Simulation summary

Calculations on Lu₂UO₆ in P2/c (temperature: 900, bands: hse06, carriers: electrons, doping: 19) with derived from AMSET without the carriers' screening of phonons (r2SCAN's bands fitted to HSE06's, with spin-orbit coupling), and from the phonons' Boltzmann equation (r2SCAN) yield a figure of merit zT at 900 K and optimal electron doping, with κl scaled from its 300 K value of 0.0346. With derived from AMSET without the carriers' screening of phonons (r2SCAN's bands fitted to HSE06's, with spin-orbit coupling), and from the phonons' Boltzmann equation (r2SCAN), we obtain for ordered Mg₀.₅Zn₀.₅O in Pna2₁ (temperature: 300) a figure of merit zT at 900 K and optimal electron doping, with κl scaled from its 300 K value of 0.030. Calculations on defect chalcopyrite CdGa₂S₄ with derived from AMSET without the carriers' screening of phonons (r2SCAN's bands fitted to HSE06's, with spin-orbit coupling), and from the phonons' Boltzmann equation (r2SCAN) yield a figure of merit zT at 900 K and optimal electron doping, with κl scaled from its 300 K value of 0.151. With derived from AMSET without the carriers' screening of phonons (r2SCAN's bands fitted to HSE06's, with spin-orbit coupling), and from the phonons' Boltzmann equation (r2SCAN+rVV10), we obtain for CsIn₅S₈ in C2/m a figure of merit zT at 900 K and optimal electron doping, with κl scaled from its 300 K value of 0.53. Calculations on Cu2InBS4 in I-4 with derived from AMSET without the carriers' screening of phonons (r2SCAN's bands fitted to HSE06's, with spin-orbit coupling), and from the phonons' Boltzmann equation (r2SCAN) yield a figure of merit zT at 900 K and optimal electron doping, with κl scaled from its 300 K value of 0.353. Calculations on SrBiO₂I in Cmcm with derived from AMSET without the carriers' screening of phonons (r2SCAN's bands fitted to HSE06's, with spin-orbit coupling), and from the phonons' Boltzmann equation (r2SCAN+rVV10) yield a figure of merit zT at 900 K and optimal electron doping, with κl scaled from its 300 K value of 0.264. With derived from AMSET without the carriers' screening of phonons (r2SCAN's bands fitted to HSE06's, with spin-orbit coupling), and from the phonons' Boltzmann equation (r2SCAN), we obtain for ScGa(BO₃)₂ in R-3 a figure of merit zT at 900 K and optimal electron doping, with κl scaled from its 300 K value of 0.0336. Calculations on Cu₂ZnGeTeS₃ in P1 (temperature: 300) with derived from AMSET without the carriers' screening of phonons (r2SCAN's bands fitted to HSE06's, with spin-orbit coupling), and from the phonons' Boltzmann equation (r2SCAN+rVV10) yield a figure of merit zT at 900 K and optimal electron doping, with κl scaled from its 300 K value of 0.535.